Computed values

GGA-PBEsol run on Rh in Fm-3m, no. 225, random substitution of rhodium by aluminum, 12.0 defects per 100 lattice sites finished: typical dNN(Al–Al) = 2.82 Å, typical separation of Al from its nearest Rh neighbour = 2.61 Å, typical dNN(Rh–Rh) = 2.64 Å
ωB97M-V//ωB97X-D3(BJ) run on breakup of the free negative ion WCl4Br⁻ into WCl4⁻ and Br fragments (remark: not checked against measurements; far from the other functionals) finished: dissociation energy D_0 = 3.26 eV
transition-state theory on r²SCAN+rVV10 run on a-HfO2 slab with 6.7 surface OH per nm², reaction C3H9Si* + H2O → C3H10OSi + H* at a full inhibitor layer of methoxytrimethylsilane (bound by SiMe3(OMe) + H* → SiC3H9* + CH4O; 2.5 per nm²), 1.19 nm² supercell, gas pressure 10 Pa (remark: this method missed its lab check on layers' densities and losses; one patch of a glass that a learned potential made; with estimated vibrations) finished: log10 of the attempt frequency for reaction from the adsorbed state in s⁻¹ at 250 °C = 12.4, log10(k/s⁻¹) from the adsorbed state at 250 °C = -7.5
r²SCAN run on diffusion of the Al self-interstitial along the coincidence interface of Al3Sc(111) with N-terminated TiN(111), 1:4 heterointerface supercell, azimuthal angle 0°, misfit strain of -3.4% and -3.4% accommodated in TiN (remark: this method missed its lab check; an idealized interface) finished: ΔEm ([10-1]) = 0.13 eV, ΔEm ([-12-1]) = 0.13 eV, lowest-direction migration energy relative to bulk = 0.05 eV, migration barrier in the easiest direction minus the bulk's, plus the segregation energy = -0.54 eV
transition-state theory on rev-vdW-DF2//r²SCAN+rVV10 run on amorphous Si3N4, surface groups: 4.3 NH2/nm² + 4.3 NH/nm², reaction [C5H7O2]* + Mo(NtBu)2(NMe2)2 → NMe2* + [C5H7O2]Mo(NtBu)2(NMe2) (Mo(NtBu)2(NMe2)2 = bis(tert-butylimido)bis(dimethylamido)molybdenum) at a full inhibitor layer of acetylacetone (enol) (bound by Hacac + NH2* → C5H7O2* + NH3; 3.4 per nm²), 1.16 nm² supercell, gas pressure 10 Pa (remark: not checked against measurements; from a constrained structure, not a true saddle; its edge-sharing tetrahedra may be unusually reactive; one patch of a glass that a learned potential made; the slab has a lower form; with estimated vibrations) finished: log10 of the reactive sticking coefficient at 250 °C = -57.4
RPBE at r²SCAN's lattice run on sapphire (Al2O3), interstitial oxygen, defect charge 0, C2 point symmetry finished: O–O bond length at the defect = 1.479 Å
r²SCAN+rVV10 run on SiO2(101) in the α-cristobalite phase functionalized with Si-H groups at 4.9 nm⁻², reaction MoOCl4 → MoOCl4* (with its Mo=O added across a bond of the surface's Si, which opens), supercell area of 1.63 nm² finished: Bader charge of the reacting Si atom at the transition state = 3.24 e, Bader charge of the reacting Mo atom at the transition state = 2.47 e
r²SCAN with HSE06 band edges run on ZrO2 in Pca21, no. 29, titanium at the zirconium position (remark: this method missed its lab check) finished: minimum stable charge q_min = -2 e
r²SCAN + transition-state theory with r²SCAN vibrations run on Cu3Al in Pmmn, no. 59, stoichiometric, a < b (remark: this method missed its lab check on diffusion in compounds; leaves out a mechanism that could be faster; a lower path may exist) finished: activation energy for net-transport (non-tracer) diffusion of Cu along the c axis at 300 °C = 1.95 eV, log10 D_Cu (cm²/s) at 100 °C, ∥ c, net transport, not tracer = -27.6, log10 D_Cu (cm²/s) at 300 °C, ∥ c, net transport, not tracer = -18.4, log10 D_Cu (cm²/s) at 400 °C, ∥ c, net transport, not tracer = -15.9, D0 of Cu for net transport (not tracer), ∥ c = 0.05 cm²/s, ΔV* for Cu diffusion ∥ c (net transport, not tracer) = 0.87 atomic volumes
PBE0-D3(BJ)//ωB97X-D3(BJ) run on the gas-phase dissociative ionization e⁻ + CF2ClBr → CF2Cl + Br⁺ + 2 e⁻ finished: 0 K thermochemical threshold energy = 14.43 eV
GGA-PBEsol run on aluminum cluster containing 4 atoms, supported on copper(100), no chemical reaction with the support (remark: the same calculation in r2SCAN+rVV10 missed its lab check; a larger cell may hold a lower, longer shape) finished: energy of the heaped or upright form less the flat-lying form = 1.82 eV
RPBE//rev-vdW-DF2 run on Al(CH3CH(CH2)CH3)3Cl* + RuCl(CO)3* → Al(CH3CH(CH2)CH3)2Cl* + Ru(CH3CH(CH2)CH3)Cl(CO)3* on the Al-terminated RuAl(100) surface (remark: a much lower path may exist) finished: E_act vs. separately adsorbed reactants = 1.89 eV
RPBE at r²SCAN's lattice run on ZnSe, nitrogen at the selenium position neighboring hydrogen at an interstitial site, charge 0, C3v symmetry, local vibrational mode: the 3rd highest of 4, 2-fold degenerate finished: harmonic vibrational frequency (64-site supercell, single k-point) = 507 1/cm
GGA-PBEsol run on Sc-doped layered hexagonal AlN (27.1% of cation sites, layers held flat), epitaxially strained to the (0001) plane of the wurtzite phase at 0% biaxial strain, single Al35Sc13N48 SQS (remark: not checked against measurements) finished: unit-cell dimension a = 3.235 Å, c lattice parameter = 4.450 Å
HSE06 run on 3C-SiC in F-43m, no. 216, migration of the boron interstitial, path: the lowest for long-range travel, charge +3 (remark: not checked against measurements) finished: migration energy = 3.13 eV, ΔVm (> 0 if the migration barrier rises under compression) = 4.4 Å³, lowest slope of migration energy vs. tensile biaxial strain in the (001) plane among hop orientations = -102 meV/%, maximum ∂Em/∂ε_biax over orientations, (001) plane, tensile strain positive = -73 meV/%, lowest (signed) strain coefficient of the migration energy among orientations, under uniaxial tension along [110] = -153 meV/%, highest change in migration barrier per unit tensile strain over all orientations, uniaxial stress along [110] = 45 meV/%
PBEsol ΔSCF on r²SCAN+rVV10 geometries run on bare W(110) surface, surface W atom (bonded to 10 W, and to Ru of the adsorbate; 0.1 Å above the adsorbate-free surface's top heavy atom) beside intact adsorbed RuCp2, adsorbed at a surface density of 0.88 × 10¹⁴ per cm² (remark: its lab check passed, but had no case like this; partly dissociated, with a bond stretched by over 18%) finished: Fermi-referenced W 4f7/2 XPS binding energy calibrated to a single measured peak = 31.30 eV, W 4f7/2 chemical shift referenced to the substrate's own W 4f7/2 line = -0.09 eV
r²SCAN+rVV10 run on Ge,Ti-codoped polar orthorhombic ZrO2 (Pca2₁) with 3.12% Ge and 3.12% Ti on the cation sites, stress-free, one Zr30GeTiO64 SQS, monodomain, 1 = long axis, 3 = polarization direction with fluorite as the nonpolar reference (remark: not checked against measurements) finished: d33 = -2.9 pm/V, d31 = -7.0 pm/V, d32 = -3.7 pm/V, d15 = -6.6 pm/V, d24 = 11.3 pm/V, thin-film piezoelectric coefficient d33,f along c, substrate-clamped = -5.62 pm/V
optB88-vdW//rev-vdW-DF2 run on TiBr2 on N/Ti-terminated TiN(100) (remark: the same calculation in rev-vdW-DF2 missed its lab check) finished: energy of formation from Ti(s), HBr(g) and H2(g) = -4.08 eV
scalar-relativistic PBE0 run on an isolated pair of neutral Al and Rb atoms, lowest electronic state found, relative to the separate atoms (remark: not checked against measurements) finished: pair interaction energy at an interatomic distance of 1.8 Å = 6.546 eV, pair interaction energy at an interatomic distance of 2 Å = 3.446 eV, pair interaction energy at an interatomic distance of 2.2 Å = 1.719 eV, pair interaction energy at an interatomic distance of 2.4 Å = 0.717 eV, pair interaction energy at an interatomic distance of 2.6 Å = 0.150 eV, pair interaction energy at an interatomic distance of 2.8 Å = -0.140 eV
optB88-vdW on rev-vdW-DF2 geometries run on bare monoclinic WO3(001), ordered monolayer of the carboxylic acid C5H10O2 (R-COOH → RCOO* + H*, R = butyl, H* on a surface anion), 1.84 molecules per nm², 1 per cell (remark: this kind of calculation missed its lab check; such changes were mostly too negative; protons moved, so the layer isn't quite the equation's product) finished: coating-induced work function change Δφ from the vacuum level shift under flat-band conditions = -1.42 eV
harmonic transition-state theory on optB88-vdW//rev-vdW-DF2 run on the reaction Ta(CH3C(CH2)(CH3)N)* → Ta* + CH3C(CH2)(CH3)N* on N-terminated ε-TaN(10-11) (remark: the same calculation in rev-vdW-DF2 missed its lab check on barriers) finished: log10 of the forward rate constant in s⁻¹ at 200 °C = 1.1, log10 of the forward rate constant in s⁻¹ at 300 °C = 3.1, log10 of the forward rate constant in s⁻¹ at 400 °C = 4.6, log10(k_rev/s⁻¹) at 300 °C, per site at unit coverages = 9.0
HSE06 run on wurtzite Al0.83Sc0.17N containing 16.7 at.% lutetium relative to total cations, fully relaxed, single Al32Sc8Lu8N48 SQS (remark: not checked against measurements) finished: unit-cell dimension a = 3.294 Å, c lattice parameter = 5.056 Å
rev-vdW-DF2 run on H2* + Cl* → HCl* + H* step on the Si-terminated (111) facet of NiSi2 (remark: this method missed its lab check) finished: E_act vs. separately adsorbed reactants = 1.22 eV
HSE06-D3(BJ)//r²SCAN+rVV10 run on otherwise H-covered Si(001)-(2×1) with SB steps (nonrebonded), reaction CH3* + H* → CH4(g) (recombinative desorption) at two neighbouring atoms of a step's edge (Si-CH3 and Si-H), surface supercell of 4.73 nm² (remark: not checked against measurements; a state with two lone dangling bonds may have a lower, spin-polarized form; its electronic state is in doubt) finished: reaction energy ΔEr to the isolated products = 1.99 eV, reaction energy with products still adsorbed = 1.81 eV, desorption energy of the gaseous product = 0.18 eV